Calculated properties

- amorphous InGaZnO4, Zn atom (bonded to 4 O; 4.00 Å from the defect) at an O vacancy holding one H (charge -1; as H on metal; the missing O was bonded to 1 In, 1 Ga and 2 Zn; nearest metals Ga at 1.7 Å, Zn at 2.0 Å, Zn at 2.4 Å, In at 3.1 Å and Ga at 3.2 Å): r2SCAN (remark: not checked against measurements; a learned potential made the glass; it may ionize in a larger cell; metals trap two of the electrons, and in HSE06 such forms are almost never as stable as charge +1; without the cell's charged background, about 0.2 eV higher per unit of positive charge; with the core hole its sign may differ) initial-state Zn 1s binding-energy shift (relative to its element's mean in the defect-free film) -0.32 eV, initial-state Zn 1s binding-energy shift (relative to the same atom without the defect) 0.17 eV